Calculated properties

Within r2SCAN-L, SnSiO4 (Cmmm) (+3% shear strain between [001] and [010]) is found to have a strain energy Es of 2.232 meV/atom and a shearing stress (τ) of 2.396 GPa.
orthorhombic lanthanum gallium oxide (+4.5% shear strain between [001] and [010]) was studied in PET-MAD-S 1.6 (machine-learned potential), where its strain energy Es equals 7.181 meV/atom and its shearing stress (τ) equals 4.324 GPa.
CaPbSr2Te4 (P2/m) (+1% uniaxial strain along [001]) was studied in BEEF-vdW, where its strain energy Es equals 0.485 meV/atom and its longitudinal stress in uniaxial tension (+) or compression (−) equals 0.432 GPa.
Within SCAN+rVV10, indium orthotantalate (Cmmm) (+3% biaxial strain in the (001) plane) is found to have a strain energy Es of 21.30 meV/atom and a direction-averaged in-plane stress σip (positive for tension) of 9.733 GPa.
Within SevenNet-l3i5 (machine-learned potential), Cu2GeTe4Zn (I-4) (+2% uniaxial strain along [100], other dimensions held) is found to have a strain energy Es of 2.109 meV/atom and a longitudinal stress in uniaxial tension (+) or compression (−) of 1.194 GPa.
Ag2InS4Sc (I-4) (+2.4% shear strain between [001] and [100]) was studied in vdW-DF-C09, where its strain energy Es equals 0.399 meV/atom and its shearing stress (τ) equals 0.231 GPa.
Within vdW-DF2, AsIn4N2P (I-4) (+3% biaxial strain in the (001) plane) is found to have a strain energy Es of 9.777 meV/atom and a direction-averaged in-plane stress σip (positive for tension) of 2.257 GPa.
Within r²SCAN, AgCuMgSnTe4 (I-4) (-1% uniaxial strain along [001]) is found to have a strain energy Es of 0.280 meV/atom and a longitudinal stress in uniaxial tension (+) or compression (−) of -0.281 GPa.
tin(IV) oxide (Pbca) (+1% biaxial strain in the (001) plane) was studied in rigid-ion Morse (force field), where its strain energy Es equals 2.289 meV/atom and its direction-averaged in-plane stress σip (positive for tension) equals 3.233 GPa.
In2Sb2S3Se3 (R3m) (+2% biaxial strain in the (0001) plane) was studied in r2SCAN+D3(BJ), where its strain energy Es equals 6.879 meV/atom and its direction-averaged in-plane stress σip (positive for tension) equals 2.177 GPa.
Within PET-MAD-S 1.6 (machine-learned potential), Li4RaSb2 (R-3m) (-0.5% biaxial strain in the (0001) plane) is found to have a strain energy Es of 0.289 meV/atom and a direction-averaged in-plane stress σip (positive for tension) of -0.356 GPa.
Au2HfTi (P4mm) (-0.75% biaxial strain in the (001) plane) was studied in PET-MAD-S 1.6 (machine-learned potential), where its strain energy Es equals 1.064 meV/atom and its direction-averaged in-plane stress σip (positive for tension) equals -1.248 GPa.
cubic perovskite cesium calcium tribromide (Pm-3m) (-0.5% uniaxial strain along [001]) was studied in CHGNet 0.3.0 (machine-learned potential), where its strain energy Es equals 0.100 meV/atom and its longitudinal stress in uniaxial tension (+) or compression (−) equals -0.166 GPa.
Within HSE06, Mg4YSc3Ir2 (Amm2) (-0.75% biaxial strain in the (010) plane) is found to have a strain energy Es of 0.610 meV/atom and a direction-averaged in-plane stress σip (positive for tension) of -0.601 GPa.
Within PBEsol, In6O12W (R-3) (-3.6% uniaxial strain along [0001]) is found to have a strain energy Es of 10.53 meV/atom and a longitudinal stress in uniaxial tension (+) or compression (−) of -7.708 GPa.
MoO12Y6 (R-3) (+4.5% shear strain between [11-20] and [1-100]) was studied in PBEsol, where its strain energy Es equals 4.949 meV/atom and its shearing stress (τ) equals 2.670 GPa.
Within rVV10, Te8Ti3Zr (R-3m) (-0.5% uniaxial strain along [1-100]) is found to have a strain energy Es of 0.071 meV/atom and a longitudinal stress in uniaxial tension (+) or compression (−) of -0.285 GPa.
Within r²SCAN, Al2As4In5P3 (R3m) (+4.5% shear strain between [1-100] and [0001]) is found to have a strain energy Es of 5.004 meV/atom and a shearing stress (τ) of 1.403 GPa.
gallium monosulfide (R-3m) (-0.5% uniaxial strain along [0001]) was studied in rev-vdW-DF2, where its strain energy Es equals 0.141 meV/atom and its longitudinal stress in uniaxial tension (+) or compression (−) equals -0.199 GPa.
Ga4S3Te (P3m1) (-1.5% biaxial strain in the (0001) plane) was studied in rVV10, where its strain energy Es equals 3.873 meV/atom and its direction-averaged in-plane stress σip (positive for tension) equals -1.726 GPa.
L21 AlFe2Nb (-1% biaxial strain in the (110) plane) was studied in r²SCAN, where its strain energy Es equals 4.130 meV/atom and its direction-averaged in-plane stress σip (positive for tension) equals -5.019 GPa.
O6SrW2 (C2/m) (-1.5% biaxial strain in the (001) plane) was studied in PBEsol, where its strain energy Es equals 5.709 meV/atom and its direction-averaged in-plane stress σip (positive for tension) equals -4.471 GPa.
Within EAM (force field), Cu8NiPt (P4/m) (-0.8% biaxial strain in the (001) plane) is found to have a strain energy Es of 0.729 meV/atom and a direction-averaged in-plane stress σip (positive for tension) of -1.282 GPa.
3R-tungsten(IV) sulfide (R3m) (+0.5% uniaxial strain along [11-20]) was studied in rev-vdW-DF2, where its strain energy Es equals 0.285 meV/atom and its longitudinal stress in uniaxial tension (+) or compression (−) equals 1.116 GPa.